compound & symmetry & system & method & remark & result \\
\hline
rutile GeO2 & P42/mnm, #136 & Os-for-Ge substitution (Os_{Ge}), spin magnetic moments of 3 and 2 μB in charge states +1 and 0, respectively & HSE06 + one-dimensional multiphonon theory & the spin is unsure; other routes probably dominate; such values missed their lab check badly, and real capture can be far faster & direct multiphonon electron capture cross-section at 300 K, charge state +1 3.9e-20 cm²; direct multiphonon electron capture cross-section at 150 K, charge state +1 3.9e-20 cm²; direct multiphonon electron capture cross-section at 450 K, charge state +1 8e-20 cm²; nonradiative electron capture coefficient at 300 K, direct multiphonon emission, for a center initially in charge state +1 8.8e-13 cm³/s; activation energy of the electron capture cross-section near 300 K, charge state +1 0.03 eV; σ_p (direct multiphonon, 300 K, q = 0) 5.8e-23 cm² \\
4H-SiC:Mg (P63mc, 1.56% of C sites, [Mg] = 7.6×10²⁰ cm⁻³) & - & neutral periodic dopants at a hexagonal site (4 Si neighbours), undoped r2SCAN lattice, m site symmetry, no spin-orbit & HSE06 on r2SCAN geometries & not checked against measurements & computed band gap E_g of the undoped host 3.136 eV \\
single Nb atom adsorbed on clean TiC(100) & - & without surface reaction & r2SCAN+rVV10 & this method missed its lab check & single-atom adsorption strength relative to the gas-phase atom (higher = more strongly bound) 4.55 eV \\
beta-Ga2O3 & C2/m & N on O's site next to interstitial H, on the O site with 3 Ga neighbours at a mean 1.87 Å, net spin 1 μB at charge +1 and 0 μB at charge 0, in a metastable form at charge 0 & DD-r2SCAN & one charge is never the lowest (negative U); such values missed their lab check & ΔE_rel at q = +1, initial geometry q = 0 1.15 eV; Huang–Rhys factor in charge state +1, starting from the geometry of charge state 0 24; ħΩ (charge +1, +1/0 configuration coordinate) 42 meV; ΔE_rel at q = 0, initial geometry q = +1 1.18 eV; Huang–Rhys factor in charge state 0, starting from the geometry of charge state +1 24; ħΩ (charge 0, +1/0 configuration coordinate) 44 meV \\
gas-phase protolytic ligand exchange between IrF6 and (CH3)2NNH2 forming Ir(CH3N(CH3)NH)F5 and HF & - & - & transition-state theory with Eckart tunneling on PW6B95-D3(BJ)//ωB97X-D3(BJ) & the same calculation in ωB97M-V missed its lab check on rates; in ωB97M-V at 300 °C it's limited by collisions, so only an upper bound; needs a change of spin, so may be far slower; overstated, as the saddle lies below the reactants; strong spin-orbit coupling is left out & log₁₀ k_∞(100 °C) on the quartet PES (k_∞ in cm³ molecule⁻¹ s⁻¹) -9.5; log₁₀ k_∞(200 °C) on the quartet PES (k_∞ in cm³ molecule⁻¹ s⁻¹) -9.5; log₁₀ k_∞(300 °C) on the quartet PES (k_∞ in cm³ molecule⁻¹ s⁻¹) -9.4; log₁₀ k_∞(400 °C) on the quartet PES (k_∞ in cm³ molecule⁻¹ s⁻¹) -9.4 \\
Si3N4(0001) (β phase, NH2: 6.0 nm⁻², NH: 6.0 nm⁻²) & - & N atom (in Cl3H5HfN3Ti; bonded to 2 H, Ti and Hf) of the adsorbed product of the step Hf-N-H* + TiCl4 → Hf-N-TiCl3* + HCl (earlier: HfCl4 binds at N-H and loses Cl as HCl, then NH3 replaces the grafted group's Cl with NH2, releasing HCl (three times)), θ = 0.67 nm⁻² & PBEsol ΔSCF on r2SCAN+rVV10 geometries & not checked against measurements; the product may have lower forms & N 1s BE shift from N with 3 bonded H neighbors in NH3 vapor -3.95 eV \\
short-circuited capacitor of tetragonal P4mm PbZr0.5Ti0.5O3(001) with O-terminated IrO2(101) electrodes & - & 11 cation planes thick, ending in PbO, ordered alloy, rutile IrO2 strained to fit the film, single domain & HSE06 band edges on the r2SCAN+rVV10 line-up & this method missed its lab check; the electrode is strained by up to 5.9%; an interface reacted & n-type SBH (polarization away from the interface) 2.02 eV; Schottky barrier for electrons Φ_Bn (P toward the contact) 1.55 eV; p-type Schottky barrier with polarisation pointing away from the interface 1.52 eV; E_F − E_V at the interface that the polarisation points towards 1.98 eV \\
inward B diffusion at stepped Ru(10-15) & - & B areal density 1.0 nm⁻², initial state: most stable surface site, final state: most stable subsurface site no deeper than 2.15 Å & rev-vdW-DF2 & not checked against measurements; the highest saddle may be that of a move along the surface; the saddle leads to a state with a displaced host atom & overall energy barrier without zero-point correction 1.80 eV; barrier zero-point correction ΔZPE -0.02 eV; pre-exponential factor at 300 °C 8.8e+12 s⁻¹ \\